Simulation summary

With HSE06, we obtain for interfacial phosphorus impurity on silicon lattice sites, TiSi(001) on Si(111) (incorporated dose: 1.95x10^14 at/cm2) (remark: the contact is strongly strained; an idealized interface; the same calculation in r2SCAN failed its lab check) an energy relative to the main interface site (in place of Si, in the interior of Si) of 1.37 eV, an energy relative to the main interface site (in place of Si, in the third atomic layer of Si) of 1.11 eV, an energy relative to the main interface site (in place of Si, in the first atomic layer of TiSi) of 0.00 eV and an energy relative to the main interface site (in place of Si, in the interior of TiSi) of 0.53 eV.

With r²SCAN+rVV10 with HSE06 band edges, we obtain for NbO2 (101) with a TmIn3 (100) overlayer (remark: this method failed a lab check: a barrier's change between two metals on one substrate; 4f levels left out) an electron barrier of 0.37 eV and a hole barrier of 1.15 eV.

Calculations on Bi on BeTe(001) with r²SCAN with HSE06 band edges (remark: this method failed a lab check: a barrier's change between two contacts on one III–V crystal; this method failed a lab check: a barrier's change between two nitrides or other such compounds on Si or Ge) yield an electron barrier of 2.01 eV and a hole barrier of 0.40 eV.

With r2SCAN, we obtain for the TaIr/AlGaAs2 (001) contact an interface energy of 1.31 J/m².

Calculations on the Y3Si5/GaAs (110) contact with r²SCAN with HSE06 band edges (remark: this method failed a lab check: a barrier's change between two contacts on one III–V crystal; this method failed a lab check: a barrier's change between two nitrides or other such compounds on Si or Ge) yield an electron barrier of 0.51 eV and a hole barrier of 0.72 eV.

With HSE06 with spin–orbit coupling, we obtain for the Si0.09375Ge0.90625/Si0.5Ge0.5 interface on Si0.5Ge0.5(001) an electron barrier from the first layer into the second of -0.216 eV, a hole barrier from the first layer into the second of 0.429 eV, a calculated first layer's gap of 0.756 eV and a calculated second layer's gap of 0.968 eV.

With a dielectric-dependent hybrid with spin–orbit coupling, we obtain for SrHfO3/K0.5Ag0.5NbO3 on SrSnO3(001) a hole barrier from the first layer into the second of -0.821 eV, a calculated first layer's gap of 6.391 eV and a calculated second layer's gap of 2.699 eV.

Calculations on 1L GaTe/NbSe2 with r²SCAN+rVV10 yield a unrelaxed work of separation of 0.265 J/m², a spacing of 3.514 Å, a work function of the contact of 5.796 eV and a change of vacuum level on adding the sheet of -0.658 eV.